formula  symmetry  system  functional  remark  result
tetragonal HfMnAu4  P4/mmm  Sc-on-Hf substitution (Sc_{Hf}), substituted fraction x = 1/4  r2SCAN  -  cell parameter a 3.487 angstrom; c 8.720 angstrom; avg. dopant–NN distance (10 neighbors) 2.892 angstrom; volume change per atom -0.157 %
PtNi3Si4  P21/m  (010) surface, 5.1 Å film  PET-OMat-S (machine-learned potential)  -  surface energy 1.57 J m-2
NaSmSe2  R-3m  -  GAM  doubtful: it includes the strain energy of another functional's geometry  formation enthalpy -1.01 eV atom⁻¹
Np  P4/nmm  -  PBEsol  -  DOS within ~0.2 eV of E_F 2.077 states/eV per atom
monoclinic Ga8P3As5  P2  neutral As self-interstitial (As_{i}), 32-atom supercell  HSE06  -  calculated maximum bandgap in the neighbourhood of the Fermi energy 0.525 eV; calculated energy gap between occupied and unoccupied states 0.521 eV; net spin magnetic moment per cell 1 μB; maximum spin magnetic moment on a single atom 0.169 μB
CaAu4Al8Si  P4mm  neutral Au vacancy (site 1 of 4), 28-atom cell  PBEsol  -  DOS within ~0.4 eV of E_F 0.309 states/eV per atom
Y4ScSb5  -  (100) slab, ~14 Å thick ({310} of the parent cubic lattice), outermost Y replaced by La  HSE06  -  calculated VBM–CBM gap 0.00 eV
tetragonal Sc3CoAu2  P4/mmm  neutral Au-on-Sc antisite defect (Au_{Sc}) (14-fold site), 24-atom supercell  PBEsol+DMFT  -  long-time d-shell moment in the paramagnet (maximum over sites) 0.367 μB; max. d-shell μ_inst 1.481 μB
trigonal HfZrCS  P-3m1  Te-on-S substitution (Te_{S}), substituted fraction x = 1/8  PBEsol  -  substitution energy E_sub 2.81 eV
Ti2NbIn  Fm-3m  (110) surface, 4.6 Å film  r2SCAN  -  mean NN distance 2.687 angstrom; slab thickness between the outermost nuclei 3.291 angstrom; closest atom–atom distance 2.605 angstrom
MgHg4Zn3S8  P3m1  neutral Zn-on-Hg antisite (site 2 of 4), 48-atom cell  DD-RSH-CAM  -  calculated maximum bandgap in the neighbourhood of the Fermi energy 1.833 eV; calculated energy gap between occupied and unoccupied states 1.833 eV
tetragonal Y4ScAu5  P4/mmm  -  r2SCAN  -  DOS within ~0.2 eV of E_F 0.556 states/eV per atom
Mg4CuZn  -  (100) slab, slab thickness of about 13 Å  LDA  -  DOS within ~0.2 eV of E_F 0.394 states/eV per atom
tetragonal Cs2NaNbOF5  I4mm  neutral missing Cs atom (v_{Cs}), 30-atom supercell  r2SCAN+SOC  doubtful: the average over energy may be far from the value at the Fermi level itself, and can even change the other way  DOS within ~0.4 eV of E_F 0.289 states/eV per atom
Heusler MnCo2Si  Fm-3m  Cd substituting for Mn, 12.5% Cd  PBEsol  -  DOS within ~0.4 eV of E_F 0.418 states/eV per atom; near-E_F spin polarization 56.93 %; net spin magnetic moment per cell 35 μB; maximum spin magnetic moment on a single atom 2.921 μB
argutite (germanium oxide)  -  Co-on-Ge substitution (Co_{Ge}), substituted fraction x = 1/16  PBEsol+U+SOC  -  calculated energy gap between occupied and unoccupied states 0.198 eV
orthorhombic YbMgGe  Pnma  neutral interstitial H (H_{i}), 24-atom cell, chemical potentials of the pure elements  r2SCAN  doubtful  defect formation energy -0.33 eV
tetragonal dihafnium silicide  I4/mcm  Y-on-Hf substitution (Y_{Hf}), substituted fraction x = 1/16  r2SCAN+rVV10  -  DOS within ~0.4 eV of E_F 0.475 states/eV per atom
akimotoite (magnesium metasilicate)  -  Co-on-Mg substitution (Co_{Mg}), substituted fraction x = 1/8  r2SCAN  -  net spin magnetic moment per cell 3 μB; maximum spin magnetic moment on a single atom 2.592 μB
hexagonal Ba2Ag2AsSb(11-20) slab  P-6m2  4.7 Å slab  HSE06  -  calculated min. direct gap 1.423 eV
orthorhombic Y3Ir2Pd  Cmmm  -  HSE06  -  DOS within ~0.4 eV of E_F 0.358 states/eV per atom
monoclinic Ti4CuBi2  C2/c  -  SOGGA  -  DOS within ~0.4 eV of E_F 1.273 states/eV per atom
orthorhombic RbAgZnS2  Cmme  -  optB88-vdW  -  volume 24.9 A^3/atom
RbAuZnS2  Cmme  neutral Au-on-S antisite, 30-atom cell, from the pure elements  r2SCAN  -  defect formation energy 3.44 eV
tetragonal V2PdCu  P4/mmm  Zn-on-Cu substitution (Zn_{Cu}), substituted fraction x = 1/8  PBEsol  -  substitution energy E_sub -0.21 eV
tetragonal Hf4InGa  P4/mcc  -  PBEsol  -  DOS within ~0.4 eV of E_F 1.055 states/eV per atom
thulium  -  (001) slab, about 8 Å thick, with zirconium in place of the outermost thulium  PBEsol  -  maximum spin magnetic moment on a single atom 1.319 μB
orthorhombic Sc4TeSe3  Pmmm  neutral Se-on-Te antisite defect (Se_{Te}), 32-atom cell, chemical potentials of the pure elements  OFR2  doubtful: it includes the strain energy of another functional's geometry  defect formation energy -1.05 eV
WPd12  Im-3  (001) surface, 3.7 Å film  HSE06  -  electron work function 4.58 eV
orthorhombic ZrSnS3Se  Pmn21  -  rVV10  -  B_0 36 GPa
triclinic CsInBr3(010) slab  P-1  22.5 Å slab  TPSS  -  electron affinity χ 2.94 eV
monoclinic tellurium disulfide  C2  -  DSH  -  calculated maximum bandgap in the neighbourhood of the Fermi energy 1.924 eV; calculated energy gap between occupied and unoccupied states 1.924 eV